Calculated properties

Crystal	Space group	System	Functional	Remark	Result	experiment
V8Pd	I4/mmm, No. 139	-	HSE06	-	cell volume per atom 13.2 Å3/atom	-
AuMg3Zn2	Amm2, No. 38	-	HSE06	-	lowest zone-center optical phonon frequency (negative if imaginary) 72.70 cm^-1	-
Ge2Se	Cmcm	at 2 GPa	LDA	-	lowest zone-center optical phonon frequency (negative if imaginary) 43.31 cm^-1	-
Cd2Zn3S2Te3	R3m, No. 160	at a pressure of 1.5 GPa	HSE06	-	length of lattice vector a 4.222 Å; lattice constant c 52.09 Å; density 5.377 g/cm³; mean nearest-neighbor separation 2.539 Å; distance from zinc to the closest atom in its first coordination shell 2.322 Å; maximum distance from Zn to its first-shell neighbors 2.624 Å	-
KTaO3	Pm-3m, No. 221	-	DD-r²SCANH	-	calculated bandgap 4.00 eV	band gap = 3.5 eV (n-type)
Ga5P2As2Sb	R3m, No. 160	(10-10)-plane biaxial strain: +0.5%	PBEsol0+SOC	-	cell volume per atom 22.5 Å3/atom	-
Sc2Cu2S2TeSe	Cm, No. 8	-	HSE06	-	length of lattice vector a 14.29 Å; unit-cell edge length b 3.829 Å; lattice constant c 6.749 Å; density 4.790 g/cm³; mean nearest-neighbor separation 2.440 Å; β (conventional cell) 113.7 degrees	-
BiIn2LaTe6	Cm	-	HSE06+D3(BJ)	-	CBM effective mass 0.23 m_e	-
Rh2Ni4AlGe5	I4/mmm, No. 139	-	PBEsol	-	cell volume per atom 12.8 Å3/atom	-
RbZnSb	F-43m, No. 216	-	LDA	without LO-TO splitting	highest Γ-point phonon frequency 137 cm^-1	-
In3GaAl3Sb7	R3m, No. 160	-	PET-MAD-S 1.6 (machine-learned potential)	-	compression modulus 47 GPa	-
CaZrPbO5	P-1, No. 2	uniaxial [100] strain of -1.2%	r2SCAN	-	calculated bandgap 2.01 eV	-
NaTlSeTe	I212121, No. 24	in the unit cell of NaInSeTe	MN12-SX	-	calculated bandgap 1.44 eV	-
O3-NaScO2	-	-	PBEsol	-	ΘD (elastic) 668.3 K	-
AlNb2W3	P4/mmm, No. 123	-	HSE06	-	calculated bandgap 0.00 eV	-
BaCN2	R-3m, No. 166	-	r2SCAN	-	cell volume per atom 20.4 Å3/atom	-